ordered PdSe₁.₅S₀.₅ [P-3m1, no. 164] / r2SCAN+D3(BJ) / volume 19.2 Å³ per atom
NbWGe2Si2 [C2/m] / r2SCAN / density of states within about 0.2 eV of the Fermi level 0.244 states/eV per atom